First-principles data

## TaNbRh6 intermetallic in P4/mmm, #123, -3% isotropic strain within the (001) plane
r²SCAN results
reflectance at 589 nm: 62.65 %
refractive index at 589 nm: 5.093
extinction coefficient at 589 nm: 4.173
refractive index at 193 nm: 0.867
extinction coefficient at 193 nm: 2.519

## SnGe3Se3Te in Amm2, #38, +1% isotropic strain within the (100) plane
GGA-PBEsol results
reflectance at 589 nm: 70.90 %
refractive index at 589 nm: 4.110
extinction coefficient at 589 nm: 5.512
refractive index at 193 nm: 1.227
extinction coefficient at 193 nm: 2.026
onset of strong absorption (10 per μm): 0.812 eV

## NbIrCuAl intermetallic in P42/mmc, #131
OFR2 results
reflectance at 589 nm: 49.05 %
refractive index at 589 nm: 3.292
extinction coefficient at 589 nm: 2.724
refractive index at 193 nm: 1.682
extinction coefficient at 193 nm: 2.586

## PtCo3Al4 intermetallic in P4/mmm, #123, +1.5% [110] uniaxial strain
r²SCAN results
reflectance at 589 nm: 45.62 %
refractive index at 589 nm: 2.550
extinction coefficient at 589 nm: 2.481
refractive index at 193 nm: 2.397
extinction coefficient at 193 nm: 2.190

## Ta2Zn intermetallic in Fmmm, #69, +2% [010] uniaxial strain
WC results
reflectance at 589 nm: 54.37 %
refractive index at 589 nm: 3.100
extinction coefficient at 589 nm: 3.219
refractive index at 193 nm: 1.377
extinction coefficient at 193 nm: 2.518

## IrB2 in Pmmn
r²SCAN results
reflectance at 589 nm: 53.48 %
refractive index at 589 nm: 2.409
extinction coefficient at 589 nm: 3.016
refractive index at 193 nm: 2.309
extinction coefficient at 193 nm: 1.629

## Pt2Si3 in P63/mmc, +1% uniaxial strain along [11-20], other dimensions held
GGA-PBEsol results
reflectance at 589 nm: 49.13 %
refractive index at 589 nm: 2.997
extinction coefficient at 589 nm: 2.755
refractive index at 193 nm: 2.091
extinction coefficient at 193 nm: 2.079

## cubic perovskite BaVO3
mBEEF results
reflectance at 589 nm: 18.41 %
refractive index at 589 nm: 2.497
extinction coefficient at 589 nm: 0.108
refractive index at 193 nm: 1.853
extinction coefficient at 193 nm: 0.996